Computed values

Formula & Symmetry & Functional & Result \\
\hline
Gd1 K1 O12 P4 & C2/c & DFT (r2SCAN) & nearest-neighbour bond length d(P–O) 1.48 Å; nearest-neighbour bond length d(Gd–O) 2.37 Å; nearest-neighbour bond length d(K–O) 2.74 Å \\
double perovskite Sr$_{2}$TmRuO$_{6}$ & - & DFT (r2SCAN) & nearest-neighbour bond length d(Ru–O) 1.95 Å; nearest-neighbour bond length d(Tm–O) 2.18 Å; nearest-neighbour bond length d(Sr–O) 2.54 Å \\
Ag1 Na1 O1 & I4/mmm & DFT (r2SCAN) & nearest-neighbour bond length d(Ag–O) 2.06 Å; nearest-neighbour bond length d(Na–O) 2.32 Å \\
Mo1 S1 Se1 & P$\bar{3}$m1 & r²SCAN+rVV10 & nearest-neighbour bond length d(Mo–S) 2.41 Å; nearest-neighbour bond length d(Mo–Se) 2.52 Å \\
Li2 O4 Te1 & P4$_{1}$22 & DFT (r2SCAN) & nearest-neighbour bond length d(Te–O) 1.84 Å; nearest-neighbour bond length d(Li–O) 1.94 Å \\
As1 Ba1 F1 Mg1 & P4/nmm & DFT (r2SCAN) & nearest-neighbour bond length d(Ba–F) 2.65 Å; nearest-neighbour bond length d(Mg–As) 2.68 Å \\
In4 S9 Sb2 & P$\bar{3}$c1 & DFT (r2SCAN) & nearest-neighbour bond length d(In–S) 2.58 Å; nearest-neighbour bond length d(Sb–S) 2.69 Å \\
N5 Na1 Ta3 & Cmcm & DFT (r2SCAN) & nearest-neighbour bond length d(Ta–N) 2.00 Å; nearest-neighbour bond length d(Na–N) 2.46 Å \\
Cd3 Se4 Te1 Zn2 & Imm2 & r²SCAN+rVV10 & nearest-neighbour bond length d(Zn–Se) 2.44 Å; nearest-neighbour bond length d(Cd–Se) 2.64 Å; nearest-neighbour bond length d(Cd–Te) 2.77 Å \\
Cr3 Cu2 S8 Ti1 & R$\bar{3}$m & DFT (r2SCAN) & nearest-neighbour bond length d(Cu–S) 2.25 Å; nearest-neighbour bond length d(Cr–S) 2.40 Å; nearest-neighbour bond length d(Ti–S) 2.43 Å \\
C2 I1 La1 O6 & C2/c & DFT (r2SCAN) & nearest-neighbour bond length d(C–O) 1.25 Å; nearest-neighbour bond length d(I–O) 2.22 Å; nearest-neighbour bond length d(La–O) 2.42 Å \\
CdInSbSe & R3m & r²SCAN+rVV10 & nearest-neighbour bond length d(In–Se) 2.65 Å; nearest-neighbour bond length d(Cd–Se) 2.73 Å; nearest-neighbour bond length d(In–Sb) 2.77 Å \\